Calculated properties

Y4Al3GaO12 (P-1) was studied in PBEsol, where its mean atomic volume equals 10.3 Å³ per atom.
Pd2Pb3 (P6_3/mmc) was studied in rVV10, where its mean atomic volume equals 25.2 Å³ per atom.
Within r2SCAN, Be2Zn2STe3 (Pmm2) is found to have a mean atomic volume of 23.2 Å³ per atom.
Within PET-OMat-S (machine-learned potential), Sc3Se2S2 (C2/m) (-2% uniaxial strain along [010]) is found to have a mean atomic volume of 22.2 Å³ per atom.
ordered Sn0.2Si0.8 (I4_1/amd) was studied in r2SCAN+SOC, where its mean atomic volume equals 22.7 Å³ per atom.
Within PBEsol, KNaSrCaI6 (R3) (-2% uniaxial strain along [11-20]) is found to have a mean atomic volume of 42.2 Å³ per atom.
Within HSE06+D3, InAl3S4 (P63mc) (+3% biaxial strain in the (0001) plane) is found to have a mean atomic volume of 24.2 Å³ per atom.
Within PET-OMAD-S (machine-learned potential), Na5AgAs2S8 (Pm) (+1.5% uniaxial strain along [010]) is found to have a mean atomic volume of 25.6 Å³ per atom.
BaCuF6 (R-3m) was studied in SevenNet-0 (machine-learned potential), where its mean atomic volume equals 14.2 Å³ per atom.
PtCu (C2) was studied in WC, where its mean atomic volume equals 13.5 Å³ per atom.
Within r2SCAN+rVV10, PbH4 (C2/c) (at 1 GPa) is found to have a mean atomic volume of 13.2 Å³ per atom.
Within r2SCAN, Fe3GeO4 (I-42m) (at 3 GPa) (remark: not the ground state) is found to have a mean atomic volume of 12.5 Å³ per atom.